Simulation summary

Formula & Symmetry & Case & Method & Energy relative to the Imm2 order with 29% unlike pairs [meV/atom] \\
\hline
In7P5As2 & Imm2 & Imm2 order with 43% unlike pairs & GFN1-xTB (tight binding) & -3.530 \\